Compound; System; Theory; Remark; Theoretical host band gap change from the same number of free electrons alone (jellium countercharge, no dopant atoms) [eV]; Optical band gap widening (undoped host, same electron concentration, jellium background) [eV]; Optical effective mass for the same electron doping modelled by a uniform neutralising background instead of dopants [m0]; Intraband plasma frequency of the pure host at equal electron doping with a homogeneous neutralizing background [eV]
In2O3:Zr (Ia-3, [Zr] = 4.8×10²⁰ cm⁻³, 1.56% of In sites); neutral dopant in a periodic supercell, site coordinated by 6 O, undoped r2SCAN lattice parameters, site symmetry 2, without SOC; LAK on r2SCAN geometries; "the same calculation in HSE06 missed its lab check; another form is close in energy, and other methods may prefer it"; -0.002; 0.820; 0.334; 1.40